| Formula | Space group | Case | Theory | Remark | Result |
|---|---|---|---|---|---|
| bare TiN(100) | - | dicarbonyl(methylcyclopentadienyl)(nitrosyl)molybdenum adsorbed, 1.16 nm² cell, gas at 10 Pa | transition-state theory on r²SCAN+rVV10 | not checked against measurements | base-10 logarithm of the equilibrium fractional coverage of the intact adsorbate at 250 °C, without reactions 0.0 |
| two-atom system of uncharged Be and C in free space | - | pair energy minus the sum of the isolated-atom energies, lowest state found | scalar-relativistic PBE0 | not checked against measurements | interaction potential at an internuclear distance of 0.25 Å 425.1 eV; interaction potential at an internuclear distance of 0.3 Å 283.6 eV; interaction potential at an internuclear distance of 0.35 Å 195.8 eV; interaction potential at an internuclear distance of 0.4 Å 139.5 eV; interaction potential at an internuclear distance of 0.45 Å 102.6 eV; interaction potential at an internuclear distance of 0.5 Å 77.66 eV |
| gaseous Hf(OH)2 | - | name: dihydroxohafnium | ωB97X-D3(BJ) | - | ZPE correction 0.693 eV; harmonic frequency of the softest vibrational mode 75 cm⁻¹; highest ν_harm 4011 cm⁻¹ |
| a-In–Ga–Zn–O with cation ratio In:Ga:Zn = 1:4:1 | - | In atom (bonded to 5 O; 3.92 Å from the defect) at interstitial H (charge +1; as a hydroxyl; nearest metals Ga at 2.4 Å, Ga at 2.5 Å, Ga at 2.6 Å, Ga at 2.6 Å and In at 2.7 Å) | r²SCAN | not checked against measurements; a learned potential made the glass; without the cell's charged background, about 0.2 eV higher per unit of positive charge; with the core hole its sign may differ | In 1s binding energy shift without final-state effects, relative to the In average in the defect-free film 0.34 eV; defect-induced initial-state shift in the In 1s binding energy of the same atom 0.02 eV |
| ordered Hf₀.₅Zr₀.₅O₂ | Pc | nearest-neighbor Va_O–C_O pair, polar orthorhombic phase, Hf and Zr in alternate (001) planes, charge +3, spin 1/2, on the O site with 1 Hf and 2 Zr at a mean 2.11 Å and the O site with 2 Hf and 1 Zr at a mean 2.11 Å, about C1 symmetry, nucleus: Zr with 7 O at 2.09 to 2.29 Å, 3.18 Å from the atom with the most spin | r²SCAN on HSE06 geometries | the isotropic part lacks core polarization; in a test radical the isotropic part was over 25% off the all-electron value | b(⁹¹Zr) (axial hf coupling, A∥ = a + 2b) -2.75 MHz |
| bixbyite In₂O₃ | - | Zn_In center, In(C2) site, q = -1, without phonon-carrier scattering, n_def = 1e20 cm⁻³ | HSE06 (partly with r²SCAN force constants) + T-matrix and Boltzmann transport | the same calculation in r2SCAN missed its lab check on dopants that give free carriers; the defect's scattering is probably a little low | lattice thermal conductivity (T = 300 K, boundary mean free path Λb = 20 nm) 3.68 W/(m K); lattice thermal conductivity (T = 300 K, boundary mean free path Λb = 100 nm) 6.03 W/(m K); lattice thermal conductivity (T = 300 K, boundary mean free path Λb = 1000 nm) 9.96 W/(m K) |
| AlN | - | Cᵢ center, q = 0, S = 1, approx. Cs point group | HSE | the ground state is unsure | sum of Al atomic spin populations 0.31 electrons; sum of C atomic spin populations 0.80 electrons; sum of N atomic spin populations 0.89 electrons |
| In segregant at the Ta-terminated Cu(111)/WC-type TaN(0001) coincidence interface | - | site of lowest segregation energy, one solute atom per 0.66 nm², near-coincidence match of 4:3 surface cells, in-plane rotation 30°, misfit accommodated by straining TaN -0.6% and -0.6% | r²SCAN | an idealized interface, with no sites tried inside the TaN | distance from the In solute to the nearest Cu atom 2.57 Å; QTAIM charge of the In solute 0.40 e; Hirshfeld magnetic moment on the In solute atom 0.00 Bohr magnetons; volume of the Voronoi polyhedron around the In solute 12.7 Å³ |